Simulation summary

compound, case, method, Mn-O bond length to the leaving ligand in the reactant [Å], overall Wiberg-Mayer bond order between the leaving ligand and the rest of the complex, sum of Bader atomic charges over the leaving ligand in the reactant [e], "bond snapping energy (electronic, unrelaxed fragments) [kJ/mol]"
the gas-phase reaction Mn(tfac)2 → Mn(tfac) + tfac, tfac: trifluoroacetylacetonato, PBE0-D3(BJ), 2.025, 0.55, -0.78, 504